First-principles data

OFR2 gives Ga8N (space group I4/mmm, tetragonal) an average DOS within approximately ±0.4 eV of the Fermi level of 0.356 states/eV per atom.
optPBE-vdW predicts that the (001) surface of TaPd2 (space group I4/mmm) (4.2 Å film) has a calculated electronic band gap of 0.00 eV.
PBEsol+D3(BJ) gives Bi2InSbSTe5 (space group Pm, monoclinic) (remark: doubtful: it includes the strain energy of another functional's geometry) a ΔH_mix relative to Bi2Sb2STe5 (P2/m) and Bi2In2STe5 (P2/m) of -1.483 meV/atom.
HSE06 gives Ag8In2Sn (space group C2/m, monoclinic) a calculated electronic band gap of 0.00 eV.
r²SCAN predicts that ordered Cd0.5Hg0.5S (space group R-3m, rhombohedral) has a lattice parameter a of 4.107 angstrom, a c-axis length of 21.79 angstrom, a crystal density of 5.902 g/cm^3, an average nearest-neighbor distance of 2.415 angstrom and a shortest interatomic distance of 2.316 angstrom.
r2SCAN+D3(BJ)+SOC predicts that SrMo6PS7 (space group R-3, rhombohedral) (well-separated dopants) (remark: doubtful: it includes the strain energy of another functional's geometry) has a pair interaction energy E_int (negative values indicate attraction) of -0.135 eV.
r²SCAN predicts that Ti2TaSi6 (space group C222, orthorhombic) has a volume of 14.1 Å3/atom.
EAM (force field) predicts that Co2Pd6Ni (space group Fmmm, orthorhombic) has a volume of 13.7 Å3/atom.
optB88-vdW gives Sc6Sb2As3Te (space group C2/m) an average DOS within approximately ±0.4 eV of the Fermi level of 0.311 states/eV per atom.
r²SCAN gives V_B^0 in CeNi4B (space group P6/mmm, hexagonal) (36-atom simulation cell) an average outward breathing displacement of the defect's nearest neighbours of 0.010 angstrom and a max. displacement of host atoms of 0.069 angstrom.
HSE06 predicts that ZnTeO3 (space group Pnma, orthorhombic) has a bulk modulus K of 68 GPa.
PBEsol predicts that a (101) film of Mg5PdAg4 (about 13 Å thick ({510} on the underlying cubic axes), with Au for the outermost Ag) has an average nearest-neighbor distance of 2.754 angstrom, a z_max − z_min of the atomic positions of 11.75 angstrom and a nearest-neighbour separation between a substitutional atom and the host film of 2.656 angstrom.
rVV10 predicts that Ti_Bi (next to 6 Te) in Bi2Sb4Se3Te6 (space group P3m1, trigonal) (sublattice concentration 1/6) (remark: doubtful: the moment doesn't fit the electron count, so bands are partly filled on this k-mesh) has a net μ_spin per cell of 0.778 μB and a maximum spin magnetic moment on a single atom of 0.731 μB.
WC gives a neutral Sb vacancy in MnSnSb2O8 (space group Cmmm) (24-atom cell) (remark: not the ground state) an average DOS within approximately ±0.4 eV of the Fermi level of 0.261 states/eV per atom, a spin polarization ratio near the Fermi energy of 72.35 %, a net μ_spin per cell of 5.03 μB and a maximum spin magnetic moment on a single atom of 2.577 μB.
r²SCAN gives Sn_i^0 in SnGe13 (space group P1, triclinic) (Sn-rich limit, 28-atom supercell) (remark: doubtful: a label or description may not fit the structure that was computed) an E_f of 4.19 eV.
SevenNet-0+D3(BJ) (machine-learned potential) predicts that the (100) surface of HfTiB4 (space group I-4m2) (8.0 Å film) has a surface energy per unit area of 3.87 J m⁻².